First-principles data

With rVV10, we obtain for a sheet of HfSTe (space group P3m1) (2 layers) a cleavage energy of 0.4 J/m².
With r2SCAN+D4, we obtain for a neutral As-on-P antisite (site 2 of 4) in Ga2PAs (space group P1) (32-atom cell, from the pure elements) a defect formation energy of 0.2 eV.
With PBEsol+D3(BJ), we obtain for Hg3Zn5Se4Te4 (space group #8) (remark: doubtful: it includes the strain energy of another functional's geometry) an energy of mixing from Zn2SeTe and Hg2SeTe in the P3m1 structure of 8.237 meV/atom.
Calculations on the (100) surface of IrPdZnSn (space group I-4m2) (8.3 Å film) with PBEsol (remark: doubtful) yield a density of states within about 0.2 eV of the Fermi level of 0.494 states/eV per atom.